compound, symmetry, system, lab value, theory, result
Mg6Ga3Si2Ge, "C2, monoclinic", ε_biax = -2.4% in the (001) plane, -, HSE06, calculated bandgap 0.00 eV
MgZnS2, P-4m2, +1% biaxial strain in the (001) plane, -, r2SCAN, out-of-plane strain ε⊥ for the (001) orientation -1.331 %
anatase TiO2, I41/amd, -, "TiO2 (phase not stated): longitudinal speed of sound 9.15 km/s (298 K); TiO2 (rutile, P42/mnm): Poisson's ratio 0.27 (ceramic, fully dense), transverse speed of sound 5.04 km/s, Debye temperature 726 K", r2SCAN, second-order elastic constant C33 208.4 GPa; second-order elastic constant C44 50.72 GPa; Poisson's ratio νH in the Hill approximation 0.355; polycrystalline longitudinal sound velocity 8.541 km/s; polycrystalline transverse sound velocity 4.043 km/s; ΘD (elastic) 600.8 K
BaCaAg2AsP, "C2/m, monoclinic", -, -, PET-MAD-S 1.6 (machine-learned potential), polycrystalline transverse sound velocity 2.398 km/s; ΘD (elastic) 274.4 K
La-Au compound La2Au, "Fm-3m, cubic", -, -, HSE06, calculated bandgap 0.00 eV
Zr2C (dizirconium carbide), "P-31m, trigonal", -, -, r2SCAN, density of states within about 0.2 eV of the Fermi energy 0.951 states/eV per atom
Cu3Au-type ScIr3, -, -, -, PBEsol, resistivity ρ at 300 K 18.6 uOhm cm
Ta4CSb2P, P-3m1, -, -, PET-OMat-S (machine-learned potential), second-order elastic constant C44 100.3 GPa; Poisson's ratio νH in the Hill approximation 0.334; polycrystalline longitudinal sound velocity 4.532 km/s; polycrystalline transverse sound velocity 2.265 km/s; ΘD (elastic) 291.3 K